DFT results

Calculations on Mo2InGaO8 (Imm2) (at 5 GPa) with MN15-L yield a density of states within about 0.4 eV of the Fermi level of 0.193 states/eV per atom, a spin polarisation near the Fermi level of 99.32 % and a largest spin moment on one atom of 1.419 μB.

With DFT (PBEsol), we obtain for TaMo3Ru10Co2 (I4/mmm) (at 10 GPa) a density of states within about 0.4 eV of the Fermi level of 0.942 states/eV per atom.